Crystal  Space group  Case  Theory  Remark  Result
Li₂Pd  P6/mmm  r2SCAN structure  HSE06 + Boltzmann transport with a constant mean free path  the same calculation in r2SCAN missed its lab check; the lattice has imaginary phonons at 295 K in one or more functionals; so anisotropic that a polycrystal's value can lie far from the mean  apparent carrier density 1/(e·abs(⟨R_H⟩)) at 295 K 2.97 ×10²² cm⁻³; μ_Hall/ℓ (T = 295 K, MFP ℓ in nm) 1.66 cm²/Vs
Lu3Ni7B2  P63/mmc  r2SCAN structure  LAK + Boltzmann transport with a constant mean free path  the same calculation in r2SCAN missed its lab check  apparent carrier density 1/(e·abs(⟨R_H⟩)) at 295 K 2.94 ×10²² cm⁻³; μ_Hall/ℓ (T = 295 K, MFP ℓ in nm) 1.18 cm²/Vs
RhIn3  P42/mnm  r2SCAN structure  LAK + Boltzmann transport with a constant mean free path  the same calculation in r2SCAN missed its lab check  apparent carrier density 1/(e·abs(⟨R_H⟩)) at 295 K 2.01 ×10²² cm⁻³; μ_Hall/ℓ (T = 295 K, MFP ℓ in nm) 0.754 cm²/Vs
CaNi₂Ge₂  I4/mmm  r2SCAN structure  PBEsol + Boltzmann transport with a constant mean free path  the same calculation in r2SCAN missed its lab check  apparent carrier density 1/(e·abs(⟨R_H⟩)) at 295 K 13.8 ×10²² cm⁻³; μ_Hall/ℓ (T = 295 K, MFP ℓ in nm) 0.466 cm²/Vs
La₅Pb₃P  P6₃/mcm  r2SCAN structure  PBEsol + Boltzmann transport with a constant mean free path  the same calculation in r2SCAN missed its lab check; its Fermi surface is small, so slight doping could change this greatly; the mean Hall coefficient's sign depends on the scattering that is assumed  apparent carrier density 1/(e·abs(⟨R_H⟩)) at 295 K 0.0805 ×10²² cm⁻³; μ_Hall/ℓ (T = 295 K, MFP ℓ in nm) 4.93 cm²/Vs
Li₃Ga₂  R-3m  r2SCAN structure  LAK + Boltzmann transport with a constant mean free path  the same calculation in r2SCAN missed its lab check  apparent carrier density 1/(e·abs(⟨R_H⟩)) at 295 K 1.96 ×10²² cm⁻³; μ_Hall/ℓ (T = 295 K, MFP ℓ in nm) 2.06 cm²/Vs
I  Immm  r2SCAN structure, axes a < b < c  r²SCAN+SOC + Boltzmann transport with a constant mean free path  the same calculation in r2SCAN missed its lab check; without dispersion, so weakly bound layers or chains may lie too far apart; the lattice has imaginary phonons at 295 K in one or more functionals; so anisotropic that a polycrystal's value can lie far from the mean; numerically unsure, as it hardly conducts in one direction  apparent carrier density 1/(e·abs(⟨R_H⟩)) at 295 K 1.45 ×10²² cm⁻³
Hf₂Ni₃Si₄  Cmce  r2SCAN structure, axes a < c < b  r²SCAN+SOC + Boltzmann transport with a constant mean free path  the same calculation in r2SCAN missed its lab check; so anisotropic that a polycrystal's value can lie far from the mean  apparent carrier density 1/(e·abs(⟨R_H⟩)) at 295 K 2.04 ×10²² cm⁻³; μ_Hall/ℓ (T = 295 K, MFP ℓ in nm) 1.50 cm²/Vs
Zr₂InN MAX phase  -  r2SCAN structure  r²SCAN+SOC + Boltzmann transport with a constant mean free path  the same calculation in r2SCAN missed its lab check  apparent carrier density 1/(e·abs(⟨R_H⟩)) at 295 K 1.88 ×10²² cm⁻³; μ_Hall/ℓ (T = 295 K, MFP ℓ in nm) 1.80 cm²/Vs
digenite (Cu₉S₅)  -  r2SCAN structure  r²SCAN + Boltzmann transport with a constant mean free path  this method missed its lab check; so anisotropic that a polycrystal's value can lie far from the mean  apparent carrier density 1/(e·abs(⟨R_H⟩)) at 295 K 0.511 ×10²² cm⁻³; μ_Hall/ℓ (T = 295 K, MFP ℓ in nm) 4.00 cm²/Vs
Hf2Zn  I4/mmm  r2SCAN structure  r²SCAN + Boltzmann transport with a constant mean free path  this method missed its lab check  apparent carrier density 1/(e·abs(⟨R_H⟩)) at 295 K 2.37 ×10²² cm⁻³; μ_Hall/ℓ (T = 295 K, MFP ℓ in nm) 2.07 cm²/Vs
Ta₃AlC₂ MAX phase  -  r2SCAN structure  PBEsol + Boltzmann transport with a constant mean free path  the same calculation in r2SCAN missed its lab check  apparent carrier density 1/(e·abs(⟨R_H⟩)) at 295 K 0.379 ×10²² cm⁻³; μ_Hall/ℓ (T = 295 K, MFP ℓ in nm) 2.28 cm²/Vs
Hf4CuP  P4/mcc  r2SCAN structure  HSE06 + Boltzmann transport with a constant mean free path  the same calculation in r2SCAN missed its lab check  apparent carrier density 1/(e·abs(⟨R_H⟩)) at 295 K 3.15 ×10²² cm⁻³; μ_Hall/ℓ (T = 295 K, MFP ℓ in nm) 1.13 cm²/Vs
YNiSn  Pnma  r2SCAN structure, axes b < a < c  PBEsol + Boltzmann transport with a constant mean free path  the same calculation in r2SCAN missed its lab check; so anisotropic that a polycrystal's value can lie far from the mean  apparent carrier density 1/(e·abs(⟨R_H⟩)) at 295 K 2.47 ×10²² cm⁻³; μ_Hall/ℓ (T = 295 K, MFP ℓ in nm) 1.44 cm²/Vs
W5Si3  I4/mcm  r2SCAN structure  HSE06 + Boltzmann transport with a constant mean free path  the same calculation in r2SCAN missed its lab check  apparent carrier density 1/(e·abs(⟨R_H⟩)) at 295 K 1.97 ×10²² cm⁻³; μ_Hall/ℓ (T = 295 K, MFP ℓ in nm) 1.88 cm²/Vs
Zr₄CuP  P4/mcc  r2SCAN structure  HSE06 + Boltzmann transport with a constant mean free path  the same calculation in r2SCAN missed its lab check  apparent carrier density 1/(e·abs(⟨R_H⟩)) at 295 K 3.89 ×10²² cm⁻³; μ_Hall/ℓ (T = 295 K, MFP ℓ in nm) 0.876 cm²/Vs
delta′-NbN  P63/mmc  r2SCAN structure  LAK + Boltzmann transport with a constant mean free path  the same calculation in r2SCAN missed its lab check  apparent carrier density 1/(e·abs(⟨R_H⟩)) at 295 K 1.07 ×10²² cm⁻³; μ_Hall/ℓ (T = 295 K, MFP ℓ in nm) 2.11 cm²/Vs
LaNiP  P6₃/mmc  r2SCAN structure  r²SCAN + Boltzmann transport with a constant mean free path  this method missed its lab check; the bands' parts of the mean Hall coefficient nearly cancel, so unequal scattering could change even its sign; so anisotropic that a polycrystal's value can lie far from the mean  apparent carrier density 1/(e·abs(⟨R_H⟩)) at 295 K 13.8 ×10²² cm⁻³; μ_Hall/ℓ (T = 295 K, MFP ℓ in nm) 0.169 cm²/Vs
3R-Ta₂CS₂  -  r2SCAN structure  r²SCAN+SOC + Boltzmann transport with a constant mean free path  the same calculation in r2SCAN missed its lab check; without dispersion, so weakly bound layers or chains may lie too far apart; so anisotropic that a polycrystal's value can lie far from the mean; numerically unsure, as it hardly conducts in one direction  apparent carrier density 1/(e·abs(⟨R_H⟩)) at 295 K 2.87 ×10²² cm⁻³
ZrAu₄  Pnma  r2SCAN structure, axes b < a < c  r²SCAN + Boltzmann transport with a constant mean free path  this method missed its lab check  apparent carrier density 1/(e·abs(⟨R_H⟩)) at 295 K 3.25 ×10²² cm⁻³; μ_Hall/ℓ (T = 295 K, MFP ℓ in nm) 0.918 cm²/Vs
SrNi12B6  R-3m  r2SCAN structure  r²SCAN+SOC + Boltzmann transport with a constant mean free path  the same calculation in r2SCAN missed its lab check  apparent carrier density 1/(e·abs(⟨R_H⟩)) at 295 K 6.68 ×10²² cm⁻³; μ_Hall/ℓ (T = 295 K, MFP ℓ in nm) 0.646 cm²/Vs
B11 ZrAg  -  r2SCAN structure  PBEsol + Boltzmann transport with a constant mean free path  the same calculation in r2SCAN missed its lab check  apparent carrier density 1/(e·abs(⟨R_H⟩)) at 295 K 7.23 ×10²² cm⁻³; μ_Hall/ℓ (T = 295 K, MFP ℓ in nm) 0.663 cm²/Vs
Ni₂HfSb  P6₃/mmc  r2SCAN structure  PBEsol + Boltzmann transport with a constant mean free path  the same calculation in r2SCAN missed its lab check; so anisotropic that a polycrystal's value can lie far from the mean  apparent carrier density 1/(e·abs(⟨R_H⟩)) at 295 K 1.94 ×10²² cm⁻³; μ_Hall/ℓ (T = 295 K, MFP ℓ in nm) 2.13 cm²/Vs
La2RhIn8  P4/mmm  r2SCAN structure  r²SCAN + Boltzmann transport with a constant mean free path  this method missed its lab check; so anisotropic that a polycrystal's value can lie far from the mean  apparent carrier density 1/(e·abs(⟨R_H⟩)) at 295 K 1.73 ×10²² cm⁻³; μ_Hall/ℓ (T = 295 K, MFP ℓ in nm) 2.01 cm²/Vs
SrCu₂Sn₂  C2/m  r2SCAN structure, axes b < c < a  HSE06 + Boltzmann transport with a constant mean free path  the same calculation in r2SCAN missed its lab check  apparent carrier density 1/(e·abs(⟨R_H⟩)) at 295 K 2.76 ×10²² cm⁻³; μ_Hall/ℓ (T = 295 K, MFP ℓ in nm) 1.41 cm²/Vs
BiRe₂O₆  C2/c  r2SCAN structure, axes b < c < a  LAK + Boltzmann transport with a constant mean free path  the same calculation in r2SCAN missed its lab check; so anisotropic that a polycrystal's value can lie far from the mean  apparent carrier density 1/(e·abs(⟨R_H⟩)) at 295 K 0.785 ×10²² cm⁻³; μ_Hall/ℓ (T = 295 K, MFP ℓ in nm) 2.63 cm²/Vs
BaOs₄Sb₁₂ skutterudite  -  r2SCAN structure  LAK + Boltzmann transport with a constant mean free path  the same calculation in r2SCAN missed its lab check  apparent carrier density 1/(e·abs(⟨R_H⟩)) at 295 K 1.09 ×10²² cm⁻³; μ_Hall/ℓ (T = 295 K, MFP ℓ in nm) 1.73 cm²/Vs
CaPtCd  Pnma  r2SCAN structure, axes b < a < c  r²SCAN + Boltzmann transport with a constant mean free path  this method missed its lab check; the bands' parts of the mean Hall coefficient nearly cancel, so unequal scattering could change even its sign  apparent carrier density 1/(e·abs(⟨R_H⟩)) at 295 K 4.03 ×10²² cm⁻³; μ_Hall/ℓ (T = 295 K, MFP ℓ in nm) 0.883 cm²/Vs
Ti₂ReB₂  P4/mbm  r2SCAN structure  r²SCAN + Boltzmann transport with a constant mean free path  this method missed its lab check; the bands' parts of the mean Hall coefficient nearly cancel, so unequal scattering could change even its sign; so anisotropic that a polycrystal's value can lie far from the mean  apparent carrier density 1/(e·abs(⟨R_H⟩)) at 295 K 5.24 ×10²² cm⁻³; μ_Hall/ℓ (T = 295 K, MFP ℓ in nm) 0.646 cm²/Vs
Ta₃Ga₂  P4/mbm  r2SCAN structure  r²SCAN + Boltzmann transport with a constant mean free path  this method missed its lab check; so anisotropic that a polycrystal's value can lie far from the mean  apparent carrier density 1/(e·abs(⟨R_H⟩)) at 295 K 2.71 ×10²² cm⁻³; μ_Hall/ℓ (T = 295 K, MFP ℓ in nm) 1.21 cm²/Vs
YGe₃  Cmcm  r2SCAN structure, axes c < a < b  PBEsol + Boltzmann transport with a constant mean free path  the same calculation in r2SCAN missed its lab check; so anisotropic that a polycrystal's value can lie far from the mean  apparent carrier density 1/(e·abs(⟨R_H⟩)) at 295 K 5.80 ×10²² cm⁻³; μ_Hall/ℓ (T = 295 K, MFP ℓ in nm) 0.677 cm²/Vs
Ni3Ti-type TiPd₃  -  r2SCAN structure  PBEsol + Boltzmann transport with a constant mean free path  the same calculation in r2SCAN missed its lab check  apparent carrier density 1/(e·abs(⟨R_H⟩)) at 295 K 1.08 ×10²² cm⁻³; μ_Hall/ℓ (T = 295 K, MFP ℓ in nm) 1.42 cm²/Vs